Simulation summary

Formula	Method	Segregation energy with respect to a bulk site [eV]	Change in electron Schottky barrier height [eV]	Volume increase due to the dopant [Å³]
Ge/amorphous Ni$_{0.50}$Ge$_{0.50}$ interface (sample 2) with In in place of Ge at site 4 of layer 2 (neighboring atoms: 1 Ni and 4 Ge)	r2SCAN (VASP, relaxed, spin orbit: False)	-0.724	0.267	6.41